Crystal, System, Functional, Remark, Result
"missing O atom near the interface of amorphous SiO2 with amorphous InGaZnO4, atomistic model 2", "3.4 Å from interface 2 in a-InGaZnO4, coordinated by 1 Ga, 1 In and 1 Zn", HSE06, one site in one model; this method missed its lab check, isotropic 115In hyperfine parameter at the most spin-polarized atom in charge state +1 6282.5 MHz
O vacancy decorated with 2 H atoms close to the a-Al2O3/bixbyite-In2O3(001) interface, 0.1 Å from interface 1 on the amorphous Al2O3 side, HSE06, one site in one model; the passivant doesn't stay bonded at the defect; this method missed its lab check, isotropic 115In hyperfine parameter at the most spin-polarized atom in charge state +3 5159.4 MHz